DFT results

At the LAK level, a neutral Si vacancy defect (next to 1 Ir, 3 Ru and 6 Si) in RuIr2Si6 (P-3m1, no. 164) (36-atom supercell, elemental reference states) (remark: doubtful: it includes the strain energy of another functional's geometry) shows a defect formation energy of 0.21 eV.

At the MACE-MPA-0+D3(BJ) (machine-learned potential) level, a neutral Cl vacancy defect in α-HfNCl (24-atom supercell, elemental reference states) shows a defect formation energy of 3.54 eV.